According to DFT (PBEsol), gold replacing molybdenum in TaMoN (No. 129) (1 out of 8) has a density of states within about 0.4 eV of the Fermi level of 0.373 states/eV per atom. At the DFT (PBEsol) level, a neutral niobium-on-aluminum antisite (next to 8 Al, 1 Nb, 1 Ti and 2 W) in TiNb2WAl12 (No. 35) (supercell size: 48 atoms, reference: pure elements) shows a defect formation energy of 1.0 eV. According to r2SCAN meta-GGA, a neutral Ga vacancy (site 3 of 3) in Y2IrPd3Ga4 (P-4m2) (30-atom cell) has a mean outward shift of the defect site's first shell of neighbours of -0.435 Å and a largest shift of a host atom of 1.246 Å. At the HISS level, a neutral vacant zirconium site (15-fold site) in Zr10NiSnSb4 (No. 5) (calculated in a cell of 32 atoms) shows a density of states within about 0.4 eV of the Fermi level of 0.610 states/eV per atom. At the DFT (PBEsol) level, a (110) slab of RhPt (No. 141) (8.2 Å thick film) shows a work function of 5.1 eV. According to DFT (PBEsol), a neutral vacant chromium site in CrMn2Al (No. 123) (calculated in a cell of 32 atoms) (remark: doubtful) has a mean outward shift of the defect site's first shell of neighbours of -0.048 Å and a largest shift of a host atom of 0.048 Å. At the PBEsol+SOC level, the (110) surface of TaRu2Fe (Fm-3m) (6.5 Å film) shows a net moment of 0.9 μB/atom. At the DFT-LDA level, the (10-10) surface of ReO3 (P6/mmm) (9.3 Å film) shows a work function of 6.9 eV. As measured, ReO3 (Pm-3m) has a work function of 6.75 eV (film, polycrystalline). At the PET-MAD-S 1.6 (machine-learned potential) level, a substitutional sodium dopant in Mo (1 out of 32) shows a substitution energy of 2.5 eV. According to DFT (PBEsol), a (010) film of Pt5In (approx. thickness 12 Å, Ni instead of the outermost Pt) has a mean distance to the nearest neighbour of 2.634 Å, a height between the outermost atoms of 9.316 Å and a distance from a replaced site to the nearest atom of the rest of the film of 2.538 Å. At the DFT (PBEsol) level, a neutral gallium self-interstitial in SrCa2Zn2Ga2 (No. 166) (supercell size: 28 atoms, reference: pure elements) shows a defect formation energy of -0.4 eV. At the r2SCAN meta-GGA level, Nb substituting for Ti (site 3 of 3) in Ti5B6 (Cmmm) (1 in 20) shows a lattice constant a of 3.041 Å, a lattice constant b of 22.25 Å, a lattice constant c of 3.266 Å, a mean distance from the doped site to its 7 nearest neighbours of 2.397 Å and a change in volume per atom of 0.398 %. At the HSE06 hybrid DFT level, InGaP2 (No. 65) shows a shear modulus (Hill average) of 33.55 GPa, a Young's modulus (Hill average) of 86.95 GPa, a Poisson's ratio (Hill average) of 0.296, a Vickers hardness (empirical estimate) of 5.066 GPa, a longitudinal speed of sound in a polycrystal of 5.224 km/s and a transverse speed of sound in a polycrystal of 2.813 km/s. At the PET-OMat-S (machine-learned potential) level, Ba2NiF6 (No. 164) shows a bulk modulus of 70 GPa. At the MACE-MPA-0 (machine-learned potential) level, AgInTeSe (No. 4) shows a bulk modulus of 36 GPa. According to r2SCAN meta-GGA, a (0001) slab of Mg4Zn3 (No. 176) (9.2 Å thick film) has a work function of 3.9 eV.